Simulation summary

r²SCAN predicts that triclinic titanium silver fluoride (TiAgF$_{6}$) (No. 2) (+1% biaxial strain in the (001) plane) (remark: without LO-TO splitting) has a highest Γ-point phonon frequency of 630 cm⁻¹.
r²SCAN gives cubic magnesium scandium carbide (Mg$_{2}$Sc$_{6}$C) (No. 225) (on the lattice of Mg2Sc6O) a computed bandgap of 0.0 eV.
rVV10 predicts that monoclinic FeC$_{2}$N$_{2}$SeS (No. 8) (remark: not the ground state) has a mean atomic volume of 17 Å³ per atom.
optB88-vdW predicts that monoclinic palladium platinum telluride (PdPtTe$_{2}$) (No. 12) has a density of states within about 0.4 eV of the Fermi energy of 0.565 states/eV per atom and a largest normal-mode wavenumber at the simulation cell's Brillouin-zone center of 154.6 cm⁻¹.